transition-state theory on rev-vdW-DF2//r2SCAN+rVV10 (no better than guessing on published processes) run on uncovered Co(0001) compared with a SiOCH surrogate, methylated amorphous SiO₂ carrying 2.8 Si-bound CH₃ and 1.4 OH per nm², initial uptake of bis(ethylcyclopentadienyl)ruthenium after the inhibitor ethanol (100 Pa; a layer with a one-molecule gap in each cell wherever it stays), precursor partial pressure 10 Pa (remark: this method missed its lab check on sticking probabilities; first steps on ideal surfaces, not a film's selectivity; one patch of a glass that a learned potential made; the slab may have a lower form; this approach missed its lab check on selectivity; uptake on Co(0001) is rough; uptake on SiOCH is rough) finished: decadic logarithm of the uptake rate ratio r(Co(0001))/r(SiOCH) at 250 °C = 4.1, decadic logarithm of the uptake rate ratio r(Co(0001))/r(SiOCH) at 350 °C = 2.8